Computed values

HSE predicts that the (010) face of Na₂Au₂TeSe in Amm2, orthorhombic (9.3 Å film) has a conduction band minimum below the vacuum level of 2.9 eV.
LDA gives a two-dimensional (2D) nanosheet of MnP₂SnSe₆ a conduction band minimum below the vacuum level of 4.5 eV.
r²SCAN+D3(BJ) predicts that the (112̄0) face of magnesium germanium nitride (MgGeN₂) in R3m, rhombohedral (9.6 Å film) has a conduction band minimum below the vacuum level of 3.9 eV.
GGA-PBEsol gives a sheet of SbGaSe2Te (remark: doubtful) a conduction band minimum below the vacuum level of 4.4 eV.
revPBE gives the (100) face of TiWO₅ in Pmn2₁, orthorhombic (3.8 Å film) a conduction band minimum below the vacuum level of 4.0 eV.
HSE predicts that neutral antisite S on the Se sublattice in a sheet of ordered GeS₀.₅Se₀.₅ (32-atom cell) has a conduction band minimum below the vacuum level of 3.0 eV.
GGA-PBE gives the (112̄0) face of InGaPSb in P3m1, trigonal (8.5 Å film) a conduction band minimum below the vacuum level of 3.9 eV.
PBE0@PBE predicts that the (10-10) surface of 4H-SiC in P63mc (5.3 Å film, hydrogen-capped) has a conduction band minimum below the vacuum level of 1.2 eV.
HSE gives the (111) surface of cubic Ag2O in Pn-3m (8.1 Å film) a conduction band minimum below the vacuum level of 4.2 eV.
PBE0@PBE predicts that a sheet of MgSn3O4 in I4mm (2 layers) (remark: doubtful) has a conduction band minimum below the vacuum level of 3.2 eV.
GGA-PBEsol predicts that a neutral S-site vacancy (site 1 of 3) in a sheet of ordered GaSe₀.₆₂₅S₀.₃₇₅ (32-atom cell) has a conduction band minimum below the vacuum level of 4.9 eV.
HSE predicts that a two-dimensional (2D) nanosheet of CuGaBr₄ in P2/m, monoclinic (1 layer) has a conduction band minimum below the vacuum level of 4.5 eV.